First-principles data

YPd4Cu2Si (R-3m, No. 166), -1.5% biaxial strain in the (0001) plane by DFT-PBEsol -> theoretical E_gap 0.00 eV
Nb5Pd (Cmmm, No. 65) by DFT-PBEsol -> theoretical E_gap 0.00 eV